{"compound": "CdGaAsS", "space_group": "R3m", "method": "r2SCAN meta-GGA", "orientationally averaged effective hole mass (harmonic average) [m_0]": 0.148}
{"compound": "YSc2InN", "space_group": "P4/mmm, #123", "method": "DFT (PBEsol)", "near-Fermi-level density of states (DOS, window half-width ≈ 0.2 eV) [states/eV per atom]": 0.457, "shear modulus (VRH average) [GPa]": 79.76, "Young's modulus (Voigt–Reuss–Hill average) [GPa]": 191.5, "C11 [GPa]": 208.7, "C12 [GPa]": 67.47, "C13 [GPa]": 44.00}